DFT results

| Crystal | Case | Theory | Remark | Result |
|---|---|---|---|---|
| reaction (Cp)* → CHCHCHCHCH* on Ni/Si-terminated NiSi(010) (axes b < a < c) | - | r²SCAN+rVV10//rev-vdW-DF2 | not checked against measurements; the surface itself rearranges | reaction energy with each species adsorbed separately 0.46 eV |
| the reaction C2H5* → CH3* + CH2* on Al-terminated γ-TiAl(110) | - | rev-vdW-DF2 | not checked against measurements | reaction energy with each species adsorbed separately -0.17 eV |
| CHCCHCHC* → CCHCHC* + CH* on TiSi2(021) (C49, Si-term., a < c < b) | - | r²SCAN+rVV10//rev-vdW-DF2 | not checked against measurements | reaction energy with each species adsorbed separately -0.31 eV |
| SnO2 (rutile, P4₂/mnm, clean (110) surface) | ligand transfer O* + CCl4 → O-CCl3* + Cl*, which hands Cl to a top Sn atom (originally bonded to 5 O), periodic surface cell, 1.29 nm² in area | rev-vdW-DF2//r²SCAN+rVV10 | not checked against measurements; other bonds change too; sensitive to the slab's thickness | ΔE from the separated reactants to the product -3.02 eV |
| hydroxylated monoclinic ZrO2 (-111) surface with a bridging OH density of 4.5 nm⁻² | reaction [C2H5O]* + HfCl4 → Cl* + [C2H5O]HfCl3* at a full inhibitor layer of ethanol (bound by EtOH + OH* → C2H5O* + H2O; 4.5 per nm²), 1.33 nm² of surface per supercell | rev-vdW-DF2//r²SCAN+rVV10 | not checked against measurements; in the adsorbed product the ligand only bridges to the surface; other bonds change too | energy of the adsorbed products relative to the separated reactants -2.10 eV |
| surface reaction Al(CH3CH(CH2)CH3)2F(ads) → Al(CH3CH(CH2)CH3)F(ads) + CH3CH(CH2)CH3(ads) on CoAl(110) with mixed Al/Co termination | - | rev-vdW-DF2 | this method puts whole depositions too far uphill | reaction energy with each species adsorbed separately -0.36 eV |
| the reaction cyclo[CH(O)CH2CH2CHCHCH]* + O* → cyclo[CCHCH(O)CH2CH2CH]* + OH* on W(110) | - | RPBE//rev-vdW-DF2 | not checked against measurements | reaction energy with each species adsorbed separately 0.69 eV |
| the reaction SiH3CH3* → CH3* + SiH3* on Si-terminated Mo3Si(110) | - | optB88-vdW//rev-vdW-DF2 | not checked against measurements | reaction energy with each species adsorbed separately 0.22 eV |
| NH2NH* dissociation to NH2N* + H* at the (321) surface of molybdenum | - | r²SCAN+rVV10//rev-vdW-DF2 | not checked against measurements | reaction energy with each species adsorbed separately -0.74 eV |
| CH3C(C)CHC(C)CH3(a) → CH3C(C)CHC(C)CH2(a) + H(a) on the Ru(0001) surface with a preadsorbed oxygen density of 3.9 atoms/nm² | slab area 1.02 × 10⁻¹⁴ cm² per cell | RPBE//rev-vdW-DF2 | not checked against measurements | reaction energy with each species adsorbed separately 0.77 eV |
| the reaction CH3N(CH)CH3* → CH3N(CH)CH2* + H* on Ir(111) | - | RPBE//rev-vdW-DF2 | not checked against measurements | reaction energy with each species adsorbed separately -0.02 eV |
| otherwise H-covered Si(110) | reaction I* + H* → HI(g) (recombinative desorption) at two bonded surface atoms (Ge-I and Ge-H), 1.25 nm² cell | HSE06-D3(BJ)//r²SCAN+rVV10 with a CCSD(T) cluster correction | not checked against measurements | E_rxn to fully separated products 2.56 eV; reaction energy with products still adsorbed 2.09 eV; ΔE_des of the gaseous product 0.47 eV |
| F transfer from Al(N(CH3)2)2F* to the Al/Ir-terminated IrAl(110) surface to give Al(N(CH3)2)2* and F* | - | RPBE//rev-vdW-DF2 | this method puts whole depositions too far uphill | reaction energy with each species adsorbed separately 0.72 eV |
| otherwise clean Si(001)-2×1 at ε∥ = +3.0% | reaction H* + H* → H2(g) (recombinative desorption) at the two atoms of one dimer (Si-H and Si-H), slab model with a 2.51 nm² lateral cell | r²SCAN+rVV10 | not checked against measurements | E_rxn to fully separated products 2.17 eV; reaction energy with products still adsorbed 2.12 eV; ΔE_des of the gaseous product 0.05 eV |
| splitting of RhO(CH2CHCHCH2)* into co-products RhO* and CH2CHCHCH2* on the (211) face of rhodium | - | optB88-vdW//rev-vdW-DF2 | this method puts whole depositions too far uphill | reaction energy with each species adsorbed separately -0.48 eV |
| amorphous Al2O3 with 7.2 OH/nm² | reaction [C3H4F3S]* + MoCl5 → Cl* + [C3H4F3S]MoCl4 at a full inhibitor layer of CF3C2H4SH (bound by CF3C2H4SH + OH* → C3H4SF3* + H2O; 2.7 per nm²), 1.11 nm² of surface per supercell | HSE06-D3(BJ)//r²SCAN+rVV10 | not checked against measurements; one patch of a glass that a learned potential made; the slab has a lower form | energy of the separated products relative to the separated reactants -0.66 eV |
| Pt(111) with 0.9 O per nm² on its terrace | etch step *Pt + *O → PtO(g) (the Pt is an adatom, and takes O from the terrace), 1.07 nm² cell | rev-vdW-DF2//r²SCAN+rVV10 | not checked against measurements; its electronic state is in doubt; the product is barely a minimum | ΔE_rxn (to adsorbed products) 0.45 eV |
| amorphous Si3N4 with 4.3 F and 4.3 NH per nm² | etch step (*N)SiF3 + H2O(g) → *NH + SiF3(OH)(g) (H2O breaking the last Si-N back bond; once the site has reacted with 2 HF), at the Si that starts bonded to F at 1.57, F at 1.57, F at 1.58 and N at 1.68 Å, whose 1.68 Å bond breaks, 1.16 nm² cell | RPBE//r²SCAN+rVV10 | not checked against measurements; its edge-sharing tetrahedra may be unusually reactive; one patch of a glass that a learned potential made; one site of one small amorphous model; the reference surface relaxed to a lower form; the surface is metastable, as it has a lower form | energy of the separated products relative to the separated reactants -0.31 eV; reaction energy from separated reactants to adsorbed products -0.29 eV; E_des of the gaseous product -0.01 eV |
| the reaction CH3CCHCCH2* → CH3CCHCCH* + H* on Co/Si-terminated CoSi(100) | - | RPBE//rev-vdW-DF2 | not checked against measurements | reaction energy with each species adsorbed separately -0.07 eV |
| amorphous SiO2 with 4.1 OH/nm² | reaction [C7H18NO2Si]* + Ru(tmm)(CO)3 → [C7H18NO2Si]Ru(tmm)(CO)2* + CO (Ru(tmm)(CO)3 = tricarbonyl(trimethylenemethane)ruthenium) at a full inhibitor layer of (3-aminopropyl)triethoxysilane (bound by APTES + H* → SiC7H18NO2* + C2H6O; 1.4 per nm²), 1.45 nm² of surface per supercell | rev-vdW-DF2//r²SCAN+rVV10 | not checked against measurements; one patch of a glass that a learned potential made; other bonds change too; the slab has a lower form | energy of the adsorbed products relative to the separated reactants 0.29 eV; energy of the separated products relative to the separated reactants 0.30 eV |
| TiN(111) capped by 1 ML O in the next-layer N positions, with one in three O bearing H | reaction O-[C5H13O2Si]* + MoO2Cl2 → O-MoO2Cl* + [C5H13O2Si]Cl at a full inhibitor layer of trimethoxy(propyl)silane (bound by Si(nPr)(OMe)3 + H* → SiC5H13O2* + CH4O; 1.8 per nm²), 1.62 nm² of surface per supercell | r²SCAN+rVV10 | not checked against measurements; a surface atom is drawn up, over an unknown barrier; other bonds change too | energy of the adsorbed products relative to the separated reactants -0.02 eV; energy of the separated products relative to the separated reactants 0.83 eV |
| Langmuir–Hinshelwood step RuF5* + SiCl3* → RuF4* + SiCl3F* on the mixed Ru–Si termination of RuSi(110) (structure type CsCl) | - | r²SCAN+rVV10//rev-vdW-DF2 | this method puts whole depositions too far uphill | reaction energy with each species adsorbed separately 0.30 eV |
| CH3CHCH_ad → CH2CHCH_ad + H_ad on PtSi (011) (Si-terminated, axes b < a < c) | - | rev-vdW-DF2 | not checked against measurements | reaction energy with each species adsorbed separately -0.65 eV |
| loss of one Br atom from adsorbed SiBr2I to the surface, forming SiBrI* and Br*, on Si-terminated NbSi2(10-12) | - | r²SCAN+rVV10//rev-vdW-DF2 | not checked against measurements | reaction energy with each species adsorbed separately -0.53 eV |